{"compound": "NO2F", "space_group": "Cmcm", "expt.": "NO2F (solid): density 1.92 g/cm³", "method": "r2SCAN+rVV10", "theoretical density [g/cm^3]": 2.08, "energy above the convex hull of competing phases [meV atom⁻¹]": -138, "cohesive energy of the solid [eV atom⁻¹]": 3.35}
{"compound": "ReAlSi", "space_group": "P4/nmm", "system": "carriers: electrons, per-atom: 0.05", "method": "r²SCAN", "r2SCAN superconducting transition temperature at a doping of 0.05 electrons per atom [K]": 0.2, "r2SCAN superconducting transition temperature from anisotropic theory with 0.05 added electrons per atom [K]": 0.2, "r2SCAN λ_ep at 0.05 e⁻/atom doping": 0.32, "Allen-Dynes logarithmic average frequency ω_ln for n-type doping of 0.05 carriers per atom, calculated with r2SCAN [meV]": 21.4}
{"compound": "Cu14GaGe", "space_group": "Amm2", "method": "linear response in r2SCAN", "EPC constant λ": 0.27}
{"compound": "ErHg3", "space_group": "P63/mmc", "system": "(10-10)-oriented surface", "method": "r²SCAN", "surface energy σ [J m⁻²]": 0.62}
{"compound": "Sc7B10S2", "space_group": "P-6m2", "method": "r²SCAN", "Young's modulus of elasticity [GPa]": 369}
{"compound": "ilmenite-type TiSnO3", "system": "(0001)-oriented surface", "method": "r²SCAN", "surface energy σ [J m⁻²]": 0.03}
{"compound": "Ca3Sb2", "space_group": "P312", "method": "HSE", "average volume per atom [A^3/atom]": 33.2}
{"compound": "Ni3GaTe2", "space_group": "P63/mmc", "method": "r²SCAN", "bulk modulus B_0 [GPa]": 45}
{"compound": "Sc3HfN4", "space_group": "Pm-3m", "method": "r2SCAN, for the best-conducting or the mean polarisation", "energy ħω_pl of the lowest plasma resonance (highest-conductivity or mean polarisation) [eV]": 1.88}
{"compound": "LaMoO3", "space_group": "Pnma", "system": "double counting: following, bands: r2scan, kelvin: 600, wavelength: 633", "method": "r2SCAN+DMFT at 600 K with no U on the anions, paramagnetic, at long wavelengths", "n(ω→0) from DMFT": 2.74}
{"compound": "KMg4(PO4)3", "space_group": "Pnnm", "method": "r²SCAN", "elastic shear modulus [GPa]": 47, "Young's modulus of elasticity [GPa]": 120}
{"compound": "Ba3Au4Al4", "space_group": "Immm", "system": "(114)-oriented surface", "method": "r²SCAN", "surface energy σ [J m⁻²]": 0.69}
{"compound": "Y3RuO", "space_group": "Pnma", "method": "r²SCAN", "bulk modulus B_0 [GPa]": 97}
{"compound": "Ba2SrC6F5", "space_group": "P3m1", "system": "(0001)-oriented surface", "method": "r²SCAN", "surface energy σ [J m⁻²]": 0.44}
{"compound": "Hf2ZrGeO8", "space_group": "I-42m", "method": "a learned potential, harmonic, on a structure that the potential relaxed and DFT didn't", "frequency of the softest zone-centre optic mode with a machine-learning interatomic potential (negative when imaginary) [cm-1]": 95, "highest Γ-point phonon frequency without LO-TO splitting (machine-learning potential) [cm-1]": 785, "lowest cell-doubling zone-boundary phonon frequency (MLIP, imaginary modes shown as negative) [cm-1]": 39, "largest imaginary phonon frequency from a machine-learning potential (given as negative, 0 if none) [cm-1]": 0, "maximum phonon frequency (machine-learning potential) [cm-1]": 866, "MLIP-predicted mean phonon wavenumber [cm-1]": 400}
{"compound": "W3IrB3", "space_group": "Cmcm", "method": "r²SCAN", "elastic shear modulus [GPa]": 178, "Young's modulus of elasticity [GPa]": 457}